DFT results

* Au4CuIn (P3m1): r2SCAN meta-GGA average volume per atom 17.4 Å³ per atom
* ScCu<sub>2</sub>In<sub>3</sub> (P6/mmm): r2SCAN meta-GGA frequency of the lowest Γ-point optical mode (negative values denote imaginary frequencies) -58.78 1/cm
* Li<sub>2</sub>ThPbSe<sub>4</sub> (P2/m): TASK effective mass of electrons 1.17 m_e
* SrLaCu2Sb2 (P-3m1): DFT (PBEsol) (remark: without LO-TO splitting) highest phonon wavenumber at q = 0 (without LO–TO splitting) 206 1/cm
* ordered Hf<sub>0.5</sub>Ti<sub>0.5</sub>Ru (P4/mmm), in the unit cell of HfRu<sub>2</sub>In: rSCAN computed E<sub>g</sub> 0.00 eV
* Ta<sub>2</sub>Ti<sub>3</sub>N<sub>5</sub> (P-6m2), in the unit cell of Ta<sub>2</sub>W<sub>3</sub>N<sub>5</sub>: PBEsol+DMFT maximum PM-phase persistent d-shell moment 0.246 μ_B, largest instantaneous d-shell magnetic moment 1.441 μ_B, mass enhancement m*/m 1.256
* Ti<sub>4</sub>CdAg (P4/mmm): DFT (PBEsol) room-temperature resistivity 43.9 micro-ohm cm
* RhCu2Al4 (Cmmm): vdW-DF3-opt1 DOS within ~0.2 eV of E<sub>F</sub> 0.241 states/eV per atom
* InAlBP<sub>3</sub> (Cm): PET-MAD-S 1.6 (machine-learned potential) average volume per atom 18.6 Å³ per atom
* RaCaSe<sub>2</sub> (R-3m): r2SCAN meta-GGA E<sub>f</sub> -2.22 eV per atom
* Be2C3 (Pnnm), +3.6% uniaxial strain along [010]: r2SCAN meta-GGA a-axis lattice constant 4.713 Å, unit-cell parameter b 5.674 Å, lattice parameter c 3.129 Å, volumetric mass density 2.146 g/cm³, nearest-neighbor distance averaged over all atoms 1.508 Å, minimum distance from Be to its nearest neighbors 1.810 Å
* SrYIr<sub>4</sub> (F-43m): r2SCAN meta-GGA E<sub>f</sub> -0.59 eV per atom